Hg3Mg2Zn2Se7 (P1); PET-OMat-S (machine-learned potential); volume: 27.5 Å³ per atom